First-principles data

With rev-vdW-DF2//r2SCAN+rVV10, we obtain for the removal of one surface atom as SiF2(g) on HF-covered Si(100), 6.8 molecules/nm² adsorbed on the clean p(2×2) buckled-dimer reconstruction (surface unit cell of 1.18 nm²) (remark: not checked against measurements; a rebuilt layer, which a real surface needn't reach; an upper bound) a removal energy at the easiest site found, with any ligands taken from the surface of 1.97 eV.
With RPBE//r2SCAN+rVV10, we obtain for the removal of one surface atom as SiBr4(g) on initially bare Si0.5Ge0.5(100), with buckled dimers (p(2×2)), after adsorbing 9.8 Br per nm² (surface unit cell of 1.23 nm²) (remark: not checked against measurements; a rebuilt layer, which a real surface needn't reach; an upper bound; one random arrangement of the alloy) a removal energy at the easiest site found, with any ligands taken from the surface of -1.33 eV.
With HSE06//r2SCAN+rVV10, we obtain for the removal of one surface atom as HfF4(g) on rearranged form of amorphous HfO2 with F, after replacing 0.8 O per nm² by 2 F each (1.20 nm² cell) (remark: not checked against measurements; an upper bound; one patch of a glass that a learned potential made) a removal energy at the easiest site found, with any ligands taken from the surface of 3.49 eV.